Simulation summary

(0001)-oriented wurtzite-phase ZnO, surface-hydroxylated to 5.6 bridging OH groups/nm², N atom (in H3N2; bonded to 2 H and N, and to Zn of the surface; donating an H bond to O) of the adsorbed product of the step OH* + N2H4 → NHNH2* + H2O, coverage = 0.92/nm2 | r2SCAN+rVV10 (remark: the slab has an unscreened polarization field; the product may have lower forms) | minimum N–H bond length 1.02 angstrom | longest N–H bond length 1.04 angstrom | r(N-N) 1.46 angstrom | N–Zn bond length to the surface 2.06 angstrom | H···O distance as donor D in D–H···O 1.81 angstrom | Δz above the uppermost heavy atom of the adsorbate-free surface 0.5 angstrom